* oxygen vacancy near the Al2O3/Al0.25Ga0.75N(0001) interface, 2.7 Å into the amorphous Al2O3 from interface 1, the Ga face, (0001), of Al0.25Ga0.75N against Al2O3, at a site bonded to 4 Al: r2SCAN (remark: one site in one model; shallow levels aren't counted; includes a wider rearrangement of the stack; a lower structure may be missing) stable charge with the Fermi level at the VBM of Al0.25Ga0.75N 2 e, stable charge with the Fermi level at the CBM of Al0.25Ga0.75N 0.00 e
* N vacancy near the Si3N4/polar-Al0.25Ga0.75N interfaces, 3.4 Å into the amorphous Si3N4 from interface 1, the metal face, (0001), of Al0.25Ga0.75N against Si3N4, at a site bonded to 3 Si: TASK (remark: one site in one model; shallow levels aren't counted; includes a wider rearrangement of the stack) stable charge with the Fermi level at the VBM of Al0.25Ga0.75N 1 e, stable charge with the Fermi level at the CBM of Al0.25Ga0.75N -1 e